Simulation summary

Formula & System & Method & Remark & Result \\
\hline
gaseous BCl(OiPr) & name: chloro(isopropoxo)boron & G0W0@ωB97X-D3(BJ)//ωB97X-D3(BJ) & not checked against measurements & binding energy of occupied level 1 (counted from the highest, with levels of like energy grouped) 8.4 eV; binding energy of occupied level 2 (counted from the highest, with levels of like energy grouped) 11.6 eV; binding energy of occupied level 3 (counted from the highest, with levels of like energy grouped) 11.9 eV; binding energy of occupied level 4 (counted from the highest, with levels of like energy grouped) 12.2 eV; binding energy of occupied level 5 (counted from the highest, with levels of like energy grouped) 12.5 eV; binding energy of occupied level 6 (counted from the highest, with levels of like energy grouped) 12.7 eV \\
gaseous Cr(PF3)3 & name: tris(trifluorophosphine)chromium & G0W0@ωB97X-D3(BJ)//ωB97X-D3(BJ) & not checked against measurements; a ground state's spin is unsure & binding energy of occupied level 1 (counted from the highest, with levels of like energy grouped) 6.8 eV; binding energy of occupied level 2 (counted from the highest, with levels of like energy grouped) 7.3 eV; binding energy of occupied level 3 (counted from the highest, with levels of like energy grouped) 8.4 eV; binding energy of occupied level 4 (counted from the highest, with levels of like energy grouped) 8.6 eV; binding energy of occupied level 5 (counted from the highest, with levels of like energy grouped) 8.8 eV; binding energy of occupied level 6 (counted from the highest, with levels of like energy grouped) 12.4 eV \\
gaseous PH & name: phosphorus monohydride & G0W0@ωB97X-D3(BJ)//ωB97X-D3(BJ) & not checked against measurements & binding energy of occupied level 1 (counted from the highest, with levels of like energy grouped) 10.2 eV; binding energy of occupied level 2 (counted from the highest, with levels of like energy grouped) 11.9 eV; binding energy of occupied level 3 (counted from the highest, with levels of like energy grouped) 12.9 eV; binding energy of occupied level 4 (counted from the highest, with levels of like energy grouped) 18.5 eV; binding energy of occupied level 5 (counted from the highest, with levels of like energy grouped) 20.1 eV \\
gaseous ZrCpMe3 & name: (cyclopentadienyl)trimethylzirconium & G0W0@ωB97X-D3(BJ)//ωB97X-D3(BJ) & not checked against measurements & binding energy of occupied level 1 (counted from the highest, with levels of like energy grouped) 9.0 eV; binding energy of occupied level 2 (counted from the highest, with levels of like energy grouped) 9.4 eV; binding energy of occupied level 3 (counted from the highest, with levels of like energy grouped) 9.5 eV; binding energy of occupied level 4 (counted from the highest, with levels of like energy grouped) 13.2 eV; binding energy of occupied level 5 (counted from the highest, with levels of like energy grouped) 13.4 eV; binding energy of occupied level 6 (counted from the highest, with levels of like energy grouped) 13.5 eV \\
gaseous BFCl2 & name: dichlorofluoroborane & G0W0@ωB97X-D3(BJ)//ωB97X-D3(BJ) & - & binding energy of occupied level 1 (counted from the highest, with levels of like energy grouped) 12.3 eV; binding energy of occupied level 2 (counted from the highest, with levels of like energy grouped) 12.7 eV; binding energy of occupied level 3 (counted from the highest, with levels of like energy grouped) 13.3 eV; binding energy of occupied level 4 (counted from the highest, with levels of like energy grouped) 13.6 eV; binding energy of occupied level 5 (counted from the highest, with levels of like energy grouped) 14.5 eV; binding energy of occupied level 6 (counted from the highest, with levels of like energy grouped) 17.0 eV \\
gaseous AlMe(SH) & name: methyl(sulfanyl)aluminium & G0W0@ωB97X-D3(BJ)//ωB97X-D3(BJ) & not checked against measurements & binding energy of occupied level 1 (counted from the highest, with levels of like energy grouped) 7.8 eV; binding energy of occupied level 2 (counted from the highest, with levels of like energy grouped) 10.0 eV; binding energy of occupied level 3 (counted from the highest, with levels of like energy grouped) 10.5 eV; binding energy of occupied level 4 (counted from the highest, with levels of like energy grouped) 11.0 eV; binding energy of occupied level 5 (counted from the highest, with levels of like energy grouped) 12.3 eV; binding energy of occupied level 6 (counted from the highest, with levels of like energy grouped) 12.9 eV \\
gaseous P(OH)3 & name: trihydroxyphosphine & G0W0@ωB97X-D3(BJ)//ωB97X-D3(BJ) & - & binding energy of occupied level 1 (counted from the highest, with levels of like energy grouped) 10.0 eV; binding energy of occupied level 2 (counted from the highest, with levels of like energy grouped) 12.2 eV; binding energy of occupied level 3 (counted from the highest, with levels of like energy grouped) 13.3 eV; binding energy of occupied level 4 (counted from the highest, with levels of like energy grouped) 14.1 eV; binding energy of occupied level 5 (counted from the highest, with levels of like energy grouped) 15.1 eV; binding energy of occupied level 6 (counted from the highest, with levels of like energy grouped) 15.7 eV \\
gaseous GeH3(iPr) & name: isopropylgermane & G0W0@ωB97X-D3(BJ)//ωB97X-D3(BJ) & - & binding energy of occupied level 1 (counted from the highest, with levels of like energy grouped) 10.3 eV; binding energy of occupied level 2 (counted from the highest, with levels of like energy grouped) 11.9 eV; binding energy of occupied level 3 (counted from the highest, with levels of like energy grouped) 12.5 eV; binding energy of occupied level 4 (counted from the highest, with levels of like energy grouped) 12.5 eV; binding energy of occupied level 5 (counted from the highest, with levels of like energy grouped) 13.9 eV; binding energy of occupied level 6 (counted from the highest, with levels of like energy grouped) 14.4 eV \\
gaseous MgCp(OSiMe3) & name: (cyclopentadienyl)(trimethylsiloxo)magnesium & G0W0@ωB97X-D3(BJ)//ωB97X-D3(BJ) & - & binding energy of occupied level 1 (counted from the highest, with levels of like energy grouped) 9.2 eV \\
gaseous AsFBr2 & name: dibromofluoroarsine & G0W0@ωB97X-D3(BJ)//ωB97X-D3(BJ) & - & binding energy of occupied level 1 (counted from the highest, with levels of like energy grouped) 10.6 eV; binding energy of occupied level 2 (counted from the highest, with levels of like energy grouped) 10.8 eV; binding energy of occupied level 3 (counted from the highest, with levels of like energy grouped) 11.2 eV; binding energy of occupied level 4 (counted from the highest, with levels of like energy grouped) 11.7 eV; binding energy of occupied level 5 (counted from the highest, with levels of like energy grouped) 12.5 eV; binding energy of occupied level 6 (counted from the highest, with levels of like energy grouped) 13.2 eV \\
gaseous SiI(OMe) & name: iodo(methoxo)silicon & G0W0@ωB97X-D3(BJ)//ωB97X-D3(BJ) & - & binding energy of occupied level 1 (counted from the highest, with levels of like energy grouped) 9.2 eV; binding energy of occupied level 2 (counted from the highest, with levels of like energy grouped) 9.9 eV; binding energy of occupied level 3 (counted from the highest, with levels of like energy grouped) 12.2 eV; binding energy of occupied level 4 (counted from the highest, with levels of like energy grouped) 13.7 eV; binding energy of occupied level 5 (counted from the highest, with levels of like energy grouped) 16.3 eV; binding energy of occupied level 6 (counted from the highest, with levels of like energy grouped) 17.9 eV \\
gaseous RuI2(CO)3 & name: tricarbonyldiiodoruthenium & G0W0@ωB97X-D3(BJ)//ωB97X-D3(BJ) & not checked against measurements & binding energy of occupied level 1 (counted from the highest, with levels of like energy grouped) 8.7 eV; binding energy of occupied level 2 (counted from the highest, with levels of like energy grouped) 9.4 eV; binding energy of occupied level 3 (counted from the highest, with levels of like energy grouped) 9.8 eV; binding energy of occupied level 4 (counted from the highest, with levels of like energy grouped) 10.0 eV; binding energy of occupied level 5 (counted from the highest, with levels of like energy grouped) 11.4 eV; binding energy of occupied level 6 (counted from the highest, with levels of like energy grouped) 11.5 eV \\